Relaxed structures from a DFT study of an O vacancy near the interface of Al2O3 on Al0.25Ga0.75N(0001)

They can include metastable forms and reference structures, such as a clean host or a free molecule. Learned potentials proposed many of the starting structures, and made any amorphous part.

A periodic cell (Al71Ga56H4N75O78, charge +1, net moment 1 μB), relaxed in HSE06:
284
Lattice="11.4785 0 0 -0.4415 11.47 0 -0.3357 -0.4538 23.5157" pbc="T T T"
N 3.492 0.89 0.02
N 5.578 3.182 0.04
N 2.531 4.002 0.127
N 10.953 4.798 0.128
N 7.844 5.497 0.071
N 0.805 10.098 0.065
N 0.358 1.687 0.21
N 8.725 2.401 0.161
N 4.712 6.293 0.208
N 6.92 8.597 0.194
N 6.535 0.167 0.325
N 1.735 7.086 0.287
N 10.043 7.85 0.33
N 3.946 9.332 0.26
N 9.118 10.927 0.336
Al 5.175 1.462 0.735
Ga 2.182 2.183 0.734
Ga 7.35 3.723 0.694
Ga 10.477 3.009 0.763
Ga 4.321 4.468 0.774
Ga 1.224 5.26 0.815
Ga 9.571 6.006 0.814
Ga 6.539 6.766 0.787
Ga 2.566 10.628 0.768
Ga 10.959 11.345 0.817
Al 8.282 0.721 0.89
Al 3.486 7.576 0.855
Ga 0.357 8.359 0.858
Ga 8.667 9.098 0.905
Al 5.664 9.84 0.87
N 5.165 1.399 2.677
N 2.148 2.174 2.707
N 10.51 2.974 2.713
N 7.391 3.731 2.691
N 4.31 4.495 2.731
N 6.516 6.804 2.741
N 3.393 7.566 2.74
N 2.546 10.674 2.726
N 8.235 0.686 2.767
N 1.235 5.308 2.765
N 9.606 6.019 2.767
N 0.388 8.314 2.798
N 8.718 9.095 2.821
N 5.653 9.896 2.754
N 10.944 11.375 2.758
Al 6.495 0.187 3.343
Al 3.437 0.936 3.341
Ga 5.632 3.198 3.323
Ga 2.544 3.98 3.348
Ga 0.359 1.702 3.359
Ga 8.728 2.48 3.355
Ga 10.943 4.753 3.382
Ga 7.825 5.508 3.359
Ga 4.746 6.289 3.355
Al 1.676 7.051 3.379
Ga 10.063 7.812 3.385
Ga 6.946 8.584 3.408
Ga 3.862 9.372 3.352
Ga 0.805 10.121 3.403
Ga 9.158 10.894 3.396
N 6.511 0.184 5.246
N 3.397 0.902 5.26
N 0.305 1.726 5.319
N 8.774 2.482 5.315
N 5.636 3.218 5.282
N 2.536 3.981 5.301
N 10.919 4.712 5.342
N 7.803 5.55 5.313
N 4.785 6.322 5.314
N 1.657 7.044 5.279
N 10.028 7.844 5.337
N 3.831 9.395 5.304
N 6.977 8.569 5.36
N 0.819 10.134 5.35
N 9.164 10.844 5.351
Ga 8.276 0.686 5.921
Ga 5.167 1.435 5.902
Ga 2.09 2.197 5.944
Al 10.496 2.964 5.942
Ga 7.407 3.739 5.912
Ga 4.312 4.512 5.886
Ga 1.214 5.261 5.944
Ga 9.597 6.032 5.916
Al 6.521 6.812 5.907
Ga 3.421 7.592 5.915
Ga 0.339 8.335 5.937
Al 8.724 9.09 5.928
Ga 5.621 9.875 5.917
Al 2.545 10.638 5.929
Ga 11.381 -0.077 5.962
N 4.262 4.504 7.829
N 6.522 6.813 7.797
N 8.738 9.102 7.826
N 2.56 10.617 7.837
N -0.068 -0.049 7.926
N 8.271 0.713 7.883
N 5.149 1.452 7.859
N 2.051 2.232 7.927
N 10.49 2.912 7.855
N 7.429 3.708 7.867
N 1.242 5.237 7.923
N 9.61 6.019 7.86
N 3.422 7.638 7.872
N 0.338 8.328 7.891
N 5.571 9.885 7.873
Al 8.739 2.457 8.45
Ga 5.62 3.244 8.429
Ga 4.744 6.309 8.401
Ga 6.947 8.623 8.432
Ga 6.49 0.201 8.501
Ga 3.388 0.93 8.515
Al 0.319 1.696 8.529
Al 2.563 3.98 8.464
Ga 10.899 4.726 8.493
Ga 7.833 5.53 8.455
Ga 1.671 7.063 8.499
Ga 10.046 7.8 8.496
Al 3.844 9.389 8.483
Ga 0.805 10.103 8.535
Ga 9.176 10.889 8.483
N 8.766 2.479 10.336
N 4.747 6.293 10.321
N 5.598 3.281 10.369
N 2.641 3.995 10.373
N 7.801 5.546 10.408
N 10.046 7.768 10.448
N 6.915 8.701 10.372
N 3.834 9.432 10.401
N 9.183 10.88 10.434
N 6.446 0.216 10.474
N 3.359 0.905 10.506
N 0.288 1.683 10.485
N 10.867 4.705 10.469
N 1.682 7.044 10.475
N 0.85 10.059 10.521
Ga 7.398 3.727 10.905
Ga 1.225 5.215 10.871
Ga 6.482 6.865 10.933
Ga 8.269 0.7 11.042
Ga 5.118 1.536 11.028
Ga 2.065 2.254 11.044
Al 10.449 2.94 11.025
Al 4.372 4.574 10.959
Ga 3.48 7.599 10.981
Ga 8.722 9.102 10.988
Al 5.585 9.916 10.989
Ga -0.097 -0.182 11.127
Ga 0.323 8.259 11.13
Al 2.542 10.63 11.134
Ga 9.529 6.013 11.158
H 8.321 0.739 12.584
O 7.343 3.378 12.747
O 4.741 4.771 12.717
O 1.154 5.026 12.701
O 6.551 7.309 12.71
O 5.334 9.912 12.747
O 3.852 7.471 12.793
O 8.995 8.912 12.815
O 4.75 2.055 12.866
O 10.404 2.975 12.857
O -0.358 10.652 12.94
O 1.868 2.504 12.952
O 8.987 6.085 13.004
O 0.198 7.861 13.033
O 2.563 10.872 13.042
Al 8.1 7.585 13.534
Al 5.714 3.425 13.611
Al 0.491 3.611 13.649
Al 8.767 2.837 13.725
Al 5.305 8.25 13.704
Al 3.981 6.001 13.806
Al 0.831 6.382 13.782
Al 10.474 9.079 13.935
Al 4.203 10.698 13.857
Al 3.315 2.304 13.952
Al 0.974 10.995 14.063
O 8.69 1.263 14.614
O -0.366 5.326 14.575
O 2.396 6.169 14.649
O 6.955 8.52 14.741
O 4.154 3.668 14.832
Al 9.33 5.684 14.791
O 5.37 0.458 14.923
O 5.091 6.755 14.924
O 4.27 9.299 14.899
O 0.535 0.741 15.035
O 9.014 3.931 15.039
O 9.606 7.595 14.973
O 6.664 2.891 15.088
O 0.735 9.573 15.097
O 9.473 10.184 15.1
Al 10.204 0.432 15.217
Al 7.045 1.088 15.425
O 0.856 3.339 15.372
O 7.521 5.833 15.51
Al 8.007 9.506 15.807
Al 6.507 7.211 16.013
Al 7.515 4.119 16.185
Al -0.105 4.741 16.32
O 7.221 10.967 16.345
Al 2.363 6.354 16.416
Al 0.604 1.928 16.532
Al 4.7 0.795 16.582
Al 4.373 3.906 16.585
Al 4.048 9.025 16.595
O 10.368 1.303 16.709
O 2.532 8.101 16.727
O 9.75 5.676 16.789
O 0.736 6.164 16.837
Al 0.987 9.076 16.762
Al 9.653 7.457 16.917
O 7.99 8.152 16.96
O 6.294 1.361 17.099
O 3.871 2.273 17.13
O 5.953 4.422 17.242
O 5.323 7.933 17.234
O 3.268 5.12 17.294
O 10.801 8.777 17.29
O 3.998 10.67 17.338
O -0.162 3.41 17.541
O 8.523 3.684 17.66
Al 7.273 0.219 17.929
Al 9.672 2.379 17.921
O 1.567 1.306 17.95
O 1.572 9.792 18.338
O 8.581 1.073 18.602
Al 9.091 5.23 18.555
Al 3.29 2.247 18.837
O 9.73 7.096 18.838
Al 5.076 7.577 18.961
Al 10.3 9.222 18.964
Al 1.555 -0.091 19.078
Al 5.902 4.545 19.074
O 5.948 10.695 19.093
O 2.118 3.591 19.205
O 8.699 10.012 19.197
O -0.606 10.928 19.169
Al 0.294 3.386 19.34
Al 2.932 5.225 19.253
O 4.654 5.915 19.303
O 1.688 6.564 19.347
O 3.753 8.737 19.259
Al 4.127 10.565 19.275
O 3.431 0.525 19.456
O 10.605 2.062 19.463
O 4.798 3.188 19.529
O 10.657 4.845 19.474
Al 1.948 8.367 19.522
Al 9.895 0.405 19.584
O 7.545 5.109 19.575
Al -0.185 6.573 19.69
Al 7.141 9.58 19.741
O 6.502 8.003 19.82
O 0.119 8.424 19.944
O 1.603 -0.348 21.002
O 6.721 2.003 21.221
O 0.554 3.548 21.217
O 3.049 5.037 21.174
O 3.993 10.528 21.201
O 9.301 0.531 21.29
O 2.05 8.591 21.338
O 3.402 2.202 21.419
Al 5.232 2.853 21.438
O 5.796 4.679 21.413
O 10.805 6.284 21.45
O 8.943 3.764 21.48
Al 7.597 5.044 21.522
O 7.254 9.665 21.503
Al 3.183 0.377 21.567
O 8.019 6.841 21.611
O 4.82 7.557 21.598
O 10.032 9.202 21.622
Al 0.48 9.524 21.632
Al 10.595 4.466 21.736
Al 8.333 2.041 21.786
Al 2.242 3.559 21.764
Al 6.626 7.988 21.773
Al 4.47 5.81 21.859
Al 3.667 8.916 21.916
Al 9.629 7.462 22.02
Al 8.757 10.399 22.036
H 0.014 1.212 22.706
H 6.23 -0.307 22.817
H 1.369 6.654 22.783

A periodic cell (Al71Ga56H4N75O78, charge +1, net moment 1 μB), relaxed in HSE06:
284
Lattice="11.4785 0 0 -0.4415 11.47 0 -0.3357 -0.4538 23.5157" pbc="T T T"
N 3.489 0.895 0.019
N 5.579 3.184 0.033
N 2.525 4.006 0.099
N 7.847 5.498 0.069
N 0.808 10.101 0.072
N 0.357 1.689 0.211
N 8.727 2.407 0.164
N 10.958 4.793 0.155
N 4.713 6.297 0.213
N 6.922 8.604 0.193
N 6.535 0.169 0.324
N 1.735 7.086 0.286
N 10.046 7.851 0.322
N 3.946 9.334 0.258
N 9.121 10.942 0.319
Al 5.173 1.462 0.734
Ga 2.182 2.189 0.728
Ga 7.347 3.725 0.701
Ga 10.477 3.001 0.783
Ga 4.316 4.467 0.765
Ga 1.236 5.26 0.824
Ga 9.57 6.012 0.824
Ga 6.541 6.772 0.789
Ga 2.569 10.631 0.772
Ga 10.959 11.346 0.821
Al 8.281 0.722 0.89
Al 3.486 7.58 0.858
Ga 0.358 8.36 0.861
Ga 8.671 9.109 0.897
Al 5.662 9.842 0.872
N 5.164 1.394 2.674
N 2.146 2.17 2.702
N 10.508 2.967 2.724
N 7.39 3.726 2.691
N 4.308 4.489 2.723
N 6.517 6.799 2.74
N 3.392 7.561 2.741
N 2.546 10.668 2.727
N 8.234 0.681 2.765
N 1.236 5.302 2.768
N 9.604 6.015 2.77
N 0.386 8.307 2.798
N 8.719 9.093 2.814
N 5.652 9.89 2.754
N 10.942 11.369 2.76
Al 6.494 0.181 3.345
Al 3.435 0.931 3.342
Ga 5.63 3.193 3.324
Ga 0.36 1.694 3.366
Ga 8.723 2.473 3.364
Ga 2.544 3.973 3.354
Ga 10.942 4.748 3.388
Ga 7.823 5.502 3.366
Ga 4.746 6.282 3.355
Al 1.676 7.046 3.383
Ga 10.061 7.809 3.39
Ga 6.946 8.58 3.411
Ga 3.862 9.366 3.357
Ga 0.804 10.114 3.406
Ga 9.155 10.889 3.402
N 6.51 0.17 5.246
N 3.394 0.889 5.258
N 0.302 1.712 5.321
N 8.768 2.468 5.319
N 5.635 3.206 5.28
N 2.534 3.968 5.303
N 10.915 4.7 5.343
N 7.8 5.536 5.317
N 4.784 6.309 5.312
N 1.654 7.032 5.279
N 10.024 7.832 5.34
N 3.831 9.382 5.306
N 0.816 10.119 5.349
N 6.976 8.557 5.362
N 9.159 10.831 5.353
Ga 8.271 0.673 5.933
Ga 5.165 1.421 5.902
Ga 2.088 2.182 5.948
Al 10.491 2.95 5.946
Ga 7.403 3.726 5.924
Ga 4.312 4.499 5.89
Ga 1.211 5.248 5.948
Ga 9.593 6.018 5.926
Al 6.52 6.799 5.913
Ga 3.418 7.578 5.918
Ga 0.337 8.32 5.944
Al 8.721 9.076 5.936
Ga 5.62 9.863 5.928
Al 2.542 10.623 5.93
Ga 11.377 -0.093 5.965
N 4.262 4.484 7.828
N 6.522 6.794 7.802
N 8.734 9.081 7.832
N 2.555 10.592 7.833
N -0.075 -0.075 7.924
N 8.265 0.694 7.895
N 5.146 1.432 7.852
N 2.047 2.21 7.927
N 10.481 2.892 7.855
N 7.423 3.687 7.878
N 1.235 5.218 7.92
N 9.604 5.998 7.869
N 3.418 7.617 7.872
N 0.334 8.304 7.895
N 5.569 9.869 7.883
Ga 5.612 3.217 8.441
Ga 4.742 6.29 8.404
Ga 6.944 8.603 8.445
Ga 6.48 0.19 8.522
Ga 3.39 0.903 8.513
Al 0.308 1.67 8.525
Al 8.735 2.437 8.465
Al 2.558 3.963 8.459
Ga 10.895 4.702 8.5
Ga 7.828 5.508 8.472
Ga 1.669 7.041 8.508
Ga 10.042 7.779 8.505
Al 3.839 9.367 8.487
Ga 0.801 10.08 8.54
Ga 9.171 10.867 8.496
N 4.746 6.271 10.319
N 8.762 2.456 10.354
N 5.584 3.247 10.377
N 2.636 3.977 10.357
N 7.798 5.516 10.429
N 6.911 8.675 10.385
N 3.829 9.402 10.401
N 9.176 10.851 10.445
N 6.43 0.21 10.495
N 3.356 0.862 10.488
N 0.27 1.646 10.463
N 10.865 4.673 10.475
N 1.682 7.013 10.483
N 10.04 7.739 10.456
N 0.844 10.023 10.522
Ga 7.38 3.693 10.922
Al 4.365 4.549 10.949
Ga 1.223 5.184 10.88
Ga 6.476 6.838 10.948
Ga 2.067 2.212 10.991
Al 10.451 2.905 11.039
Ga 3.481 7.573 10.993
Ga 8.718 9.075 11.007
Al 5.579 9.901 10.983
Ga -0.097 -0.214 11.133
Ga 8.26 0.675 11.058
Ga 5.076 1.524 11.098
Ga 0.317 8.221 11.143
Al 2.535 10.596 11.14
Ga 9.534 5.981 11.164
H 8.34 0.699 12.601
O 4.762 4.76 12.688
O 1.108 4.993 12.714
O 6.561 7.266 12.731
O 5.336 9.903 12.734
O 1.823 2.449 12.816
O 7.302 3.312 12.756
O 3.875 7.439 12.801
O 9.001 8.873 12.833
O 4.61 2.054 12.926
O 10.407 2.947 12.89
O -0.349 10.592 12.939
O 9.043 6.051 13.037
O 0.174 7.778 13.035
O 2.557 10.8 13.04
Al 5.636 3.373 13.614
Al 0.545 3.535 13.634
Al 8.108 7.548 13.552
Al 8.749 2.83 13.727
Al 5.304 8.251 13.697
Al 4.021 5.952 13.814
Al 0.832 6.331 13.813
Al 4.212 10.729 13.837
Al 10.485 9.043 13.96
Al 3.037 2.47 14.127
Al 0.989 10.884 14.076
O 8.685 1.27 14.639
O 2.416 6.155 14.629
O -0.261 5.171 14.73
O 6.955 8.52 14.729
O 4.144 3.805 14.832
Al 9.356 5.661 14.816
O 5.41 0.458 14.908
O 4.312 9.331 14.887
O 8.953 3.946 15.029
O 5.077 6.758 14.96
O 9.621 7.569 14.997
O 0.572 0.636 15.057
O 6.612 2.906 15.103
O 1.482 3.047 15.128
O 0.67 9.431 15.076
O 9.455 10.203 15.102
Al 10.238 0.449 15.213
Al 7.033 1.107 15.422
O 7.535 5.875 15.551
Al 7.972 9.55 15.778
Al 6.495 7.243 16.022
Al 7.462 4.149 16.162
O 7.187 10.985 16.345
Al 2.468 6.48 16.355
Al 4.671 0.848 16.529
Al 0.77 1.977 16.455
Al -0.095 5.117 16.53
O 10.455 1.518 16.589
Al 4.342 3.979 16.588
Al 4.113 9.119 16.587
O 0.751 6.646 16.689
O 2.651 8.179 16.705
Al 0.936 8.839 16.735
O 9.755 5.766 16.822
Al 9.577 7.545 16.946
O 7.944 8.222 16.964
O 6.274 1.396 17.098
O 3.876 2.341 17.129
O 5.341 7.984 17.25
O 0.189 3.596 17.341
O 5.928 4.471 17.255
O 3.193 5.182 17.29
O 10.718 8.849 17.311
O 4.032 10.732 17.358
O 8.535 3.752 17.627
Al 9.599 2.391 17.826
Al 7.23 0.235 17.915
O 1.607 1.339 17.954
O 1.526 9.737 18.308
O 8.6 1.068 18.51
Al 9.065 5.278 18.579
Al 3.312 2.259 18.839
O 9.671 7.117 18.867
Al 1.591 -0.103 19.028
Al 5.074 7.611 18.965
Al 10.322 9.312 18.978
Al 5.891 4.563 19.089
O 5.964 10.721 19.118
Al 0.344 3.445 19.227
O 2.168 3.617 19.24
O 8.721 10.067 19.24
O -0.588 11.012 19.155
O 10.602 2.169 19.293
O 10.726 4.905 19.29
Al 2.923 5.274 19.261
O 4.645 5.94 19.291
O 1.653 6.589 19.312
O 3.753 8.766 19.286
Al 4.146 10.588 19.287
O 3.435 0.527 19.457
O 4.822 3.187 19.543
Al 1.94 8.392 19.522
Al 9.913 0.481 19.55
O 7.539 5.113 19.589
Al -0.221 6.613 19.698
Al 7.16 9.599 19.743
O 6.506 8.027 19.824
O 0.097 8.444 19.958
O 1.613 -0.361 20.991
O 6.738 2.026 21.217
O 0.534 3.573 21.162
O 3.036 5.08 21.175
O 3.998 10.544 21.213
O 9.338 0.589 21.262
O 2.046 8.583 21.341
O 3.4 2.211 21.411
Al 5.237 2.859 21.439
O 5.79 4.696 21.412
O 10.759 6.249 21.423
O 8.964 3.781 21.466
Al 7.595 5.057 21.535
O 7.264 9.69 21.507
Al 3.177 0.384 21.566
O 8.009 6.854 21.614
O 4.823 7.569 21.598
O 10.036 9.216 21.633
Al 0.486 9.532 21.647
Al 2.231 3.575 21.723
Al 8.341 2.066 21.799
Al 10.606 4.449 21.794
Al 6.625 8.01 21.775
Al 4.468 5.826 21.87
Al 3.665 8.925 21.911
Al 9.619 7.47 22.015
Al 8.772 10.434 22.013
H 0.007 1.214 22.708
H 6.228 -0.31 22.817
H 1.381 6.653 22.783

A periodic cell (Al71Ga56H4N75O78), relaxed in HSE06:
284
Lattice="11.4785 0 0 -0.4415 11.47 0 -0.3357 -0.4538 23.5157" pbc="T T T"
N 3.49 0.891 0.017
N 5.576 3.184 0.046
N 2.529 4.004 0.121
N 10.951 4.8 0.118
N 7.843 5.5 0.075
N 0.801 10.097 0.066
N 0.356 1.687 0.206
N 8.724 2.403 0.16
N 4.71 6.296 0.209
N 6.919 8.598 0.191
N 6.534 0.168 0.323
N 1.734 7.087 0.285
N 10.04 7.85 0.329
N 3.945 9.335 0.257
N 9.114 10.927 0.332
Al 5.172 1.463 0.731
Ga 2.182 2.184 0.726
Ga 7.348 3.723 0.692
Ga 10.476 3.011 0.756
Ga 4.319 4.47 0.769
Ga 1.221 5.259 0.807
Ga 9.571 6.005 0.811
Ga 6.537 6.768 0.783
Ga 2.564 10.63 0.762
Ga 10.955 11.344 0.811
Al 8.281 0.722 0.886
Al 3.485 7.579 0.85
Ga 0.354 8.358 0.855
Ga 8.665 9.098 0.901
Al 5.662 9.84 0.865
N 5.166 1.396 2.675
N 2.149 2.172 2.702
N 10.511 2.973 2.709
N 7.393 3.728 2.691
N 4.311 4.493 2.729
N 6.518 6.801 2.739
N 3.394 7.564 2.737
N 2.547 10.672 2.723
N 8.236 0.685 2.764
N 1.235 5.305 2.76
N 9.608 6.016 2.766
N 0.389 8.311 2.796
N 8.72 9.093 2.818
N 5.654 9.893 2.751
N 10.944 11.373 2.754
Al 6.497 0.185 3.34
Al 3.438 0.934 3.338
Ga 5.633 3.196 3.321
Ga 2.544 3.978 3.345
Ga 3.863 9.37 3.349
Ga 0.361 1.7 3.356
Ga 8.73 2.478 3.354
Ga 10.945 4.749 3.381
Ga 7.827 5.505 3.357
Ga 4.747 6.286 3.353
Al 1.677 7.047 3.376
Ga 10.064 7.809 3.383
Ga 6.947 8.581 3.406
Ga 0.805 10.119 3.4
Ga 9.159 10.892 3.394
N 6.516 0.178 5.242
N 3.4 0.897 5.256
N 0.309 1.722 5.314
N 8.779 2.476 5.314
N 5.64 3.213 5.279
N 2.539 3.976 5.298
N 10.923 4.707 5.341
N 7.807 5.544 5.311
N 4.789 6.315 5.31
N 1.66 7.036 5.274
N 10.031 7.838 5.334
N 3.835 9.388 5.3
N 0.822 10.128 5.346
N 9.168 10.839 5.348
N 6.983 8.563 5.357
Ga 8.28 0.681 5.924
Ga 5.171 1.429 5.901
Ga 2.093 2.192 5.946
Al 10.5 2.957 5.946
Ga 7.411 3.733 5.915
Ga 4.316 4.506 5.889
Ga 1.219 5.254 5.948
Ga 9.6 6.026 5.92
Al 6.526 6.805 5.908
Ga 3.424 7.583 5.914
Ga 0.343 8.328 5.936
Al 8.73 9.085 5.929
Ga 5.626 9.869 5.916
Al 2.548 10.633 5.927
Ga 11.385 -0.08 5.963
N 4.267 4.493 7.829
N 6.53 6.804 7.795
N 8.748 9.096 7.825
N 2.565 10.607 7.829
N -0.061 -0.052 7.921
N 8.278 0.705 7.883
N 5.155 1.443 7.853
N 2.057 2.225 7.923
N 10.495 2.903 7.857
N 7.434 3.698 7.868
N 1.248 5.226 7.923
N 9.615 6.01 7.861
N 3.428 7.623 7.867
N 0.345 8.316 7.886
N 5.58 9.875 7.865
Ga 5.624 3.232 8.437
Ga 4.753 6.297 8.407
Ga 6.956 8.615 8.435
Ga 6.494 0.192 8.506
Ga 3.393 0.921 8.518
Al 0.328 1.689 8.541
Al 8.745 2.448 8.458
Al 2.569 3.969 8.476
Ga 10.904 4.717 8.502
Ga 7.838 5.52 8.464
Ga 1.676 7.052 8.505
Ga 10.053 7.792 8.501
Al 3.851 9.376 8.473
Ga 0.808 10.094 8.535
Ga 9.187 10.884 8.492
N 8.773 2.468 10.342
N 4.762 6.277 10.324
N 5.601 3.265 10.371
N 2.648 3.981 10.383
N 7.808 5.532 10.413
N 10.056 7.758 10.449
N 6.932 8.69 10.37
N 3.846 9.409 10.376
N 9.203 10.877 10.438
N 6.453 0.202 10.47
N 3.365 0.889 10.491
N 0.302 1.68 10.491
N 10.872 4.697 10.472
N 1.689 7.028 10.478
N 0.851 10.044 10.505
Ga 7.399 3.713 10.919
Ga 1.231 5.199 10.887
Ga 6.495 6.856 10.949
Ga 5.119 1.517 11.049
Al 10.455 2.93 11.038
Al 4.38 4.558 10.975
Ga 3.49 7.586 10.98
Ga 8.739 9.1 10.994
Al 5.592 9.9 10.983
Ga 8.276 0.686 11.052
Ga 2.086 2.235 11.078
Ga 0.334 8.252 11.139
Al 2.551 10.603 11.118
Ga -0.073 -0.185 11.156
Ga 9.535 6.007 11.168
H 8.322 0.706 12.592
O 4.75 4.761 12.724
O 1.148 4.999 12.716
O 6.587 7.323 12.717
O 5.333 9.878 12.727
O 7.334 3.364 12.751
O 3.865 7.444 12.784
O 9.043 8.939 12.817
O 4.74 2.021 12.862
O 10.406 2.976 12.864
O 1.885 2.452 12.979
O 9.001 6.103 13.006
O 0.221 7.867 13.037
O -0.286 10.698 12.962
O 2.586 10.791 12.953
Al 8.137 7.624 13.549
Al 5.675 3.389 13.625
Al 8.759 2.85 13.743
Al 0.526 3.554 13.651
Al 5.311 8.248 13.694
Al 3.986 5.986 13.813
Al 0.833 6.373 13.784
Al 4.192 10.695 13.833
Al 10.537 9.147 13.944
Al 3.309 2.101 14.061
Al 1.068 11.099 14.12
O 8.697 1.276 14.618
O -0.368 5.371 14.605
O 2.398 6.168 14.658
O 6.961 8.539 14.749
O 5.513 0.387 14.84
O 4.158 3.613 14.835
Al 9.332 5.702 14.795
O 5.102 6.751 14.917
O 4.256 9.28 14.873
O 9.025 3.95 15.049
O 9.596 7.608 14.984
O 0.469 0.773 15.058
O 6.687 2.9 15.083
O 0.726 9.619 15.102
O 9.471 10.191 15.105
Al 10.177 0.44 15.251
Al 7.053 1.081 15.424
O 0.826 3.349 15.39
O 7.527 5.847 15.524
Al 8.006 9.525 15.825
Al 6.506 7.224 16.008
Al 7.506 4.132 16.18
Al -0.118 4.742 16.325
Al 4.568 0.795 16.402
Al 2.35 6.357 16.425
O 7.268 10.996 16.389
Al 0.574 1.929 16.546
Al 4.361 3.896 16.581
Al 4.031 9.036 16.567
O 2.511 8.111 16.728
O 10.334 1.29 16.761
O 9.744 5.691 16.817
Al 0.984 9.115 16.763
O 0.74 6.137 16.887
Al 9.646 7.471 16.914
O 6.195 1.343 17.042
O 7.986 8.167 16.976
O 3.849 2.297 17.157
O 5.942 4.431 17.237
O 5.309 7.943 17.223
O 3.273 5.135 17.301
O 10.804 8.782 17.298
O 3.971 10.676 17.305
O -0.193 3.413 17.553
O 8.501 3.699 17.666
Al 7.195 0.269 17.923
Al 9.633 2.386 17.942
O 1.526 1.332 17.99
O 1.565 9.812 18.352
O 8.514 1.096 18.632
Al 9.084 5.241 18.558
Al 3.285 2.253 18.835
O 9.729 7.115 18.858
Al 5.067 7.588 18.947
Al 10.286 9.219 18.973
Al 1.53 -0.077 19.094
Al 5.895 4.553 19.058
O 5.916 10.709 19.089
O 2.112 3.6 19.222
Al 2.927 5.234 19.247
O 8.689 10.019 19.221
Al 4.096 10.578 19.224
O -0.627 10.932 19.181
Al 0.283 3.371 19.336
O 4.653 5.926 19.313
O 3.742 8.742 19.258
O 1.687 6.574 19.363
O 3.407 0.533 19.471
O 10.565 2.067 19.479
O 4.8 3.201 19.548
O 10.646 4.846 19.498
Al 1.942 8.378 19.523
Al 9.856 0.4 19.572
O 7.534 5.12 19.58
Al -0.184 6.578 19.69
Al 7.115 9.604 19.732
O 6.489 8.019 19.814
O 0.117 8.435 19.954
O 1.587 -0.341 21.015
O 6.713 2.006 21.233
O 0.545 3.534 21.22
O 3.043 5.046 21.179
O 3.984 10.534 21.192
O 9.288 0.532 21.293
O 2.046 8.597 21.343
O 3.402 2.207 21.427
Al 5.227 2.862 21.429
O 5.793 4.687 21.433
O 8.932 3.769 21.483
Al 7.589 5.048 21.52
O 10.809 6.292 21.456
O 7.235 9.676 21.502
Al 3.182 0.38 21.55
O 8.013 6.847 21.611
O 4.817 7.564 21.603
O 10.022 9.201 21.628
Al 0.473 9.525 21.629
Al 10.59 4.469 21.715
Al 8.329 2.043 21.781
Al 2.238 3.561 21.752
Al 6.619 7.995 21.762
Al 4.465 5.817 21.856
Al 3.666 8.927 21.907
Al 9.624 7.463 22.017
Al 8.746 10.398 22.028
H 0.014 1.212 22.703
H 6.227 -0.305 22.815
H 1.368 6.656 22.782
